Calculated properties

Al$_7$BN$_8$ (#8), Cr substituting for Al (Cr$_\text{Al}$), an ordered alloy, on the 4b site with 4 N neighbours at a mean 1.90 Å, with the pure elements as reservoirs
functional: r2SCAN with HSE06 band edges
remark: not checked against measurements
formation energy with Fermi level in mid gap: 2.66 eV
most stable charge with Fermi level in mid gap: 1 e

CuAu-ordered GaAlAs$_2$, Sr substituting for Al (Sr$_\text{Al}$), an ordered alloy, with the pure elements as reservoirs
functional: r2SCAN with HSE06 band edges
remark: not converged with the cell's size; not checked against measurements
formation energy with Fermi level in mid gap: 1.35 eV
most stable charge with Fermi level in mid gap: -1 e

ferroelectric LiNbO3 (R3c), Pt on Nb's site, with the pure elements as reservoirs
functional: rev-vdW-DF2 with HSE06 band edges
remark: not checked against measurements
formation energy with Fermi level in mid gap: 8.68 eV
most stable charge with Fermi level in mid gap: -1 e

Al$_4$Sb$_3$As (#215), interstitial Na (Na$_\text{i}$), an ordered alloy, with the pure elements as reservoirs
functional: rev-vdW-DF2 with HSE06 band edges
remark: a lower state may be missing; not checked against measurements
formation energy with Fermi level in mid gap: 0.10 eV
most stable charge with Fermi level in mid gap: 1 e

B-niobium(V) oxide (#15), Pb substituting for Nb (Pb$_\text{Nb}$), with the pure elements as reservoirs
functional: r2SCAN with HSE06 band edges
remark: not checked against measurements
formation energy with Fermi level in mid gap: 7.95 eV
most stable charge with Fermi level in mid gap: -1 e

cubic cerium dioxide, Sr substituting for Ce (Sr$_\text{Ce}$), with the pure elements as reservoirs
functional: HSE
remark: a hybrid suits this metal reservoir poorly; not checked against measurements
formation energy with Fermi level in mid gap: 5.83 eV
most stable charge with Fermi level in mid gap: -2 e
formation energy with Fermi level at valence band top (charge +2): 4.74 eV
formation energy with Fermi level at valence band top (charge 0): 6.89 eV
formation energy with Fermi level at valence band top (charge -2): 9.46 eV

stibnite antimony sulfide, As substituting for S (As$_\text{S}$), on the 4c site with 3 Sb neighbours at a mean 2.72 Å, with the pure elements as reservoirs
functional: r2SCAN+rVV10 with HSE06 band edges
remark: not checked against measurements
formation energy with Fermi level in mid gap: 1.19 eV
most stable charge with Fermi level in mid gap: -1 e

greenockite (cadmium sulphide), Be substituting for Cd (Be$_\text{Cd}$), with the pure elements as reservoirs
functional: rev-vdW-DF2 with HSE06 band edges
remark: not checked against measurements
formation energy with Fermi level in mid gap: -0.67 eV
most stable charge with Fermi level in mid gap: 0.00 e

Si2CN4 (Aea2), Be on Si's site, with the pure elements as reservoirs
functional: r2SCAN with HSE06 band edges
remark: not checked against measurements
formation energy with Fermi level in mid gap: 1.64 eV
most stable charge with Fermi level in mid gap: -2 e

rhombohedral LAO, N substituting for O (N$_\text{O}$), with the pure elements as reservoirs
functional: HSE
remark: not checked against measurements
formation energy with Fermi level in mid gap: 4.87 eV
most stable charge with Fermi level in mid gap: -1 e
formation energy with Fermi level at valence band top (charge +3): 1.52 eV
formation energy with Fermi level at valence band top (charge 0): 5.66 eV
formation energy with Fermi level at valence band top (charge -1): 7.60 eV

InAl$_3$As$_4$ (indium aluminum arsenide) (#215), interstitial Cr (Cr$_\text{i}$), an ordered alloy, with the pure elements as reservoirs
functional: r2SCAN with HSE06 band edges
remark: a lower state may be missing; not checked against measurements
formation energy with Fermi level in mid gap: 1.64 eV
most stable charge with Fermi level in mid gap: 1 e

cubic boron arsenide (#216), Bi substituting for B (Bi$_\text{B}$), with the pure elements as reservoirs
functional: HSE
remark: not checked against measurements
formation energy with Fermi level in mid gap: 6.26 eV
most stable charge with Fermi level in mid gap: 1 e
formation energy with Fermi level at valence band top (charge +2): 4.67 eV
formation energy with Fermi level at valence band top (charge +1): 5.35 eV
formation energy with Fermi level at valence band top (charge 0): 6.48 eV

alpha-bismuth(III) selenide, interstitial P (P$_\text{i}$), in the growth that favours it most, with chemical potentials relative to the elements of 0 eV for P
functional: r2SCAN+rVV10 with HSE06 band edges
remark: a lower state may be missing; not checked against measurements
formation energy with Fermi level in mid gap: 1.51 eV

MgZn$_3$Se$_4$ (magnesium zinc selenide) (#215), Ru substituting for Mg (Ru$_\text{Mg}$), an ordered alloy, with the pure elements as reservoirs
functional: HSE
remark: a hybrid suits this metal reservoir poorly; not checked against measurements
formation energy with Fermi level in mid gap: 3.80 eV
most stable charge with Fermi level in mid gap: 0.00 e
formation energy with Fermi level at valence band top (charge +2): 2.25 eV
formation energy with Fermi level at valence band top (charge +1): 2.82 eV
formation energy with Fermi level at valence band top (charge 0): 3.80 eV
formation energy with Fermi level at valence band top (charge -1): 5.78 eV

rutile magnesium fluoride, interstitial Ar (Ar$_\text{i}$), with the pure elements as reservoirs
functional: rev-vdW-DF2 with HSE06 band edges
remark: a lower state may be missing; not checked against measurements
formation energy with Fermi level in mid gap: 4.78 eV
most stable charge with Fermi level in mid gap: 0.00 e

zinc-blende GaSb (F-43m), Ir on Ga's site, with the pure elements as reservoirs
functional: HSE
remark: an unsure finite-size correction; a hybrid suits this metal reservoir poorly; not checked against measurements
formation energy with Fermi level in mid gap: 1.73 eV
most stable charge with Fermi level in mid gap: 0.00 e
formation energy with Fermi level at valence band top (charge +1): 1.65 eV
formation energy with Fermi level at valence band top (charge 0): 1.73 eV
formation energy with Fermi level at valence band top (charge -1): 2.30 eV